First-principles data

At the r2SCAN+D3(BJ) level, tellurium(II) bromide (TeBr₂) [P4₂/mnm] shows a heat of formation of -0.32 eV per atom.